1. free-standing rutile (P42/mnm) TiO$_2$(110) slab with 4 cation layers, (2×1) surface cell of 38 Å², 1 NH$_3$ adsorbed per side: r²SCAN+rVV10 (remark: not checked against measurements) γ$_{surf}$ (mean of both faces, relative to the crystal and free NH3 at 0 K) 0.3 J/m2
2. indium gallium oxide (amorphous, 3 In per 1 Ga), Ga atom (bonded to 4 O; 2.40 Å from the defect) at an O vacancy (charge +2; the missing O was bonded to 2 In and 1 Ga; nearest metals In at 2.1 Å, Ga at 2.4 Å, In at 2.8 Å, In at 3.1 Å and In at 3.5 Å): r²SCAN (remark: not checked against measurements; a learned potential made the glass; includes a lasting rearrangement of the glass; without the cell's charged background, about 0.2 eV higher per unit of positive charge; with the core hole its sign may differ) initial-state contribution to the Ga 1s binding energy shift from the average over Ga atoms in the defect-free film 0.21 eV, initial-state Ga 1s core-level binding energy shift relative to the same atom in the defect-free structure -0.06 eV
3. GaAs(110) (clean surface), etch step HCl(g) → Cl (on 1 Ga) + H (on 1 As) (HCl splitting its H-Cl bond, starting over Ga and As), lateral cell size: 1.35 nm²: r²SCAN+rVV10 (remark: charges from the smooth valence density) QTAIM charge of the reacting Ga atom in the transition state 0.82 e, QTAIM charge of the reacting As atom in the transition state -0.64 e, QTAIM charge of the reacting Cl atom in the transition state -0.50 e, QTAIM charge of the reacting H atom in the transition state 0.20 e
4. bare, unpassivated (100) TiN, surface Ti atom (bonded to 5 N, and to Cl of the adsorbate; 0.1 Å above the adsorbate-free surface's top heavy atom) beside the adsorbed product of the step HfCl4 → HfCl3* + Cl*, θ = 0.86 nm⁻²: RPBE ΔSCF on r²SCAN+rVV10 geometries (remark: its lab check passed, but had no case like this; the program warned about the relaxation's electronic state; the product may have lower forms) Ti 2p3/2 BE shift from the substrate signal 0.44 eV
5. Mn + Se system (two neutral atoms in free space), head-on approach along the lowest potential curve found, at the stated c.m. energy: scalar-relativistic r²SCAN (remark: not checked against measurements) r$_{min}$ at 1000 eV 0.552 Å, r$_{min}$ at 3000 eV 0.3869 Å
6. AlB2-type zirconium diboride, structure optimized with r2SCAN: r²SCAN + SOC + Boltzmann transport with a constant mean free path (remark: not checked against measurements) transverse Lorentz-force magnetoresistance Δρ/ρ (mean over three axes, B × MFP = 100 T nm) 1.9 %, transverse Lorentz-force magnetoresistance Δρ/ρ (mean over three axes, B × MFP = 1000 T nm) 78 %, longitudinal orbital magnetoresistance Δρ/ρ at Bℓ = 100 T nm, averaged over three axes 1.5 %, longitudinal orbital magnetoresistance Δρ/ρ at Bℓ = 1000 T nm, averaged over three axes 42 %
7. 12.7° [110] ($\bar{6}$ 6 7)/($\bar{7}$ 7 5) asymmetric tilt grain boundary in CsCl-type RuAl: PBEsol + Landauer transport (remark: the same calculation in r2SCAN missed its lab check on pure metals' clean boundaries; a form of nearly equal energy has another resistance; may not be converged) RA product 0.686 fΩ m², mean probability of electron backscattering into the ($\bar{6}$ 6 7) grain for incidence from that grain 48.8 %, mean probability of electron backscattering into the ($\bar{7}$ 7 5) grain for incidence from that grain 48.6 %, G/A (Landauer) 0.7097 ×10¹⁵ S/m²
8. *BBB → *B2 + *B on Al$_3$Ti(110) (Al-terminated): harmonic transition-state theory on optB88-vdW//rev-vdW-DF2 (remark: the same calculation in rev-vdW-DF2 missed its lab check on barriers; the surface itself rearranges; the saddle has no imaginary mode on a rigid slab) log10 k$_{fwd}$ (s⁻¹) at 200 °C -0.3, log10 k$_{fwd}$ (s⁻¹) at 300 °C 2.1, log10 k$_{fwd}$ (s⁻¹) at 400 °C 3.7, log₁₀(k_−1/s⁻¹), reverse step, per site with θ = 1 for each reacting adsorbate, T = 300 °C 8.2